First-principles data

Q: What does r2SCAN+rVV10 give for amorphous germanium-antimony-tellurium-sulfur (16 at.% Ge, 19 at.% Sb, 22 at.% Te and 43 at.% S) (remark: a learned potential made the glass)?
A: The density is 4.179 g/cm³, the Young's modulus is 18.7 GPa, the mean coordination is 2.55, the mean bond length is 2.479 Å and the formation energy is -0.162 eV/atom.

Q: What does DFT-r2SCAN give for amorphous La54Al26Si11Ti9 oxide (remark: a learned potential made the glass)?
A: The formation energy is -3.447 eV/atom.

Q: What does r2SCAN with HSE06's shift give for a-Bi8.3Te26.4O65.3 (remark: a learned potential made the glass)?
A: The calculated Tauc gap is 3.46 eV and the refractive index at 633 nm is 2.265.

Q: What does r2SCAN with HSE06's shift give for a-IGTO (Sn:In:Ga = 69:22:9) (remark: a learned potential made the glass)?
A: The refractive index at 633 nm is 2.091.

Task: estimate the DFT-r2SCAN result for iron-tantalum-boron metallic glass (75 at.% Fe, 9 at.% Ta and 16 at.% B) (remark: a learned potential made the glass).
Answer: density 8.736 g/cm³, mean coordination 12.2, mean bond length 2.530 Å and formation energy 0.0525 eV/atom

Q: What does DFT-r2SCAN give for amorphous germanium-silicon-antimony-tellurium (17 at.% Ge, 16 at.% Si, 22 at.% Sb and 45 at.% Te) (remark: a learned potential made the glass)?
A: The static dielectric constant is 22.3.

Task: estimate the r2SCAN with HSE06's shift result for a-Al33Si3.5Hf2.3O61.2 (remark: a learned potential made the glass).
Answer: calculated Tauc gap 5.96 eV and refractive index at 633 nm 1.694

Q: What does r2SCAN+rVV10 give for amorphous Ge20Sb20Te38S22 (remark: a learned potential made the glass)?
A: The density is 4.965 g/cm³, the Young's modulus is 20.9 GPa, the mean coordination is 2.63, the mean bond length is 2.615 Å and the formation energy is -0.0629 eV/atom.